[r2SCAN on r2SCAN+rVV10 geometries] (10-10) face of beta-Si3N4 bearing 4.5 NH2 and 4.5 NH species per square nanometre, surface N atom (bonded to 2 H and Si, and to Zn of the adsorbate; donating 2 H bonds to N; level with the adsorbate-free surface's top heavy atom) beside intact adsorbed ZnEt2, coverage 0.76 per nm²: atoms-in-molecules (AIM) charge on N in the ground state = -1.68 e, final-state partial charge on N from Bader analysis, including the charge of the core hole = -1.48 e